Se at the N position (Se_{N}) (site 3 of 3) in orthorhombic Mg₂LaNbN₄ (space group Pmn2₁, #31) (on 1 of 16 sublattice sites) was studied in MGGAC, where its net spin magnetic moment per cell equals 0.997 μB and its highest spin magnetic moment among all atomic sites equals 0.410 μB.

N substituting for O (site 5 of 5) in Co2B2O5 (space group P-1) (1 in 20) was studied in r2SCAN+rVV10, where its net spin magnetic moment per cell equals 25 μB and its highest spin magnetic moment among all atomic sites equals 2.741 μB.

Within HSE06, Pb at the In position (Pb_{In}) in trigonal InAl₅Sb₆ (space group P3m1, #156) (on 1 of 4 sublattice sites) (remark: doubtful) is found to have a net spin magnetic moment per cell of 0.500 μB and a highest spin magnetic moment among all atomic sites of 0.107 μB.

Within PBEsol, Sb at the Se position (Sb_{Se}) (next to 2 Mg and 2 Zn) in monoclinic Mg₃Zn₃S₄Se₂ (space group Cm, #8) (on 1 of 6 sublattice sites) is found to have a net spin magnetic moment per cell of 1 μB and a highest spin magnetic moment among all atomic sites of 0.278 μB.

Within r2SCAN+D4, a neutral Sb-on-In antisite defect (Sb_{In}) (site 3 of 5) in monoclinic ordered InP₀.₄Sb₀.₆ (space group Cm, #8) (calculated in a cell of 40 atoms) (remark: doubtful) is found to have a net spin magnetic moment per cell of 0.222 μB and a highest spin magnetic moment among all atomic sites of 0.059 μB.

Co at the Cr position (Co_{Cr}) in tetragonal Rb₂CrH₅ (space group P4/mmm, #123) (on 1 of 4 sublattice sites) was studied in r2SCAN+rVV10 (remark: not the ground state), where its net spin magnetic moment per cell equals 9 μB and its highest spin magnetic moment among all atomic sites equals 2.366 μB.

Cd at the Al position (Cd_{Al}) (site 1 of 2) in monoclinic ordered In₀.₇₅Al₀.₂₅As (space group Pm, #6) (on 1 of 4 sublattice sites) was studied in PBEsol+U (remark: doubtful), where its net spin magnetic moment per cell equals 0.234 μB and its highest spin magnetic moment among all atomic sites equals 0.035 μB.

Ge at the Bi position (Ge_{Bi}) in triclinic Zn₂BiVO₆ (space group P1̄, #2) (on 1 of 4 sublattice sites) was studied in AK13, where its net spin magnetic moment per cell equals 1 μB and its highest spin magnetic moment among all atomic sites equals 0.442 μB.

Os at the Fe position (Os_{Fe}) in trigonal K₃NaFe₂O₈ (space group P3̄m1, #164) (on 1 of 4 sublattice sites) was studied in PBEsol+U, where its net spin magnetic moment per cell equals 8 μB and its highest spin magnetic moment among all atomic sites equals 1.824 μB.

Within r²SCAN, Te at the S position (Te_{S}) (4-fold site) in cubic MgV₄S₈ (space group F4̄3m, #216) (on 1 of 32 sublattice sites) is found to have a net spin magnetic moment per cell of 24 μB and a highest spin magnetic moment among all atomic sites of 1.601 μB.

Mn at the Li position (Mn_{Li}) in orthorhombic KLi₂As (space group Pmmn, #59) (on 1 of 32 sublattice sites) was studied in TASK, where its net spin magnetic moment per cell equals 4 μB and its highest spin magnetic moment among all atomic sites equals 4.012 μB.

Fe substituting for Ni in CoNi2Cu3Al6 (space group Cmmm) (1 in 4) was studied in HSE12s (remark: doubtful), where its net spin magnetic moment per cell equals 4.663 μB and its highest spin magnetic moment among all atomic sites equals 2.198 μB.